First-principles data

In2Ga4O9 (space group P-3c1)
functional: DFT-HSE06
volume: 10.6 Å³ per atom

orthorhombic Mg3FeSi2O8 (space group Pmc21)
functional: r2SCAN+U
volume: 10.5 Å³ per atom